Calculated properties

1. Pu-Au-In compound Pu2Au2In (No. 127): PBEsol (remark: not the ground state; doubtful) E_form -0.5 eV per atom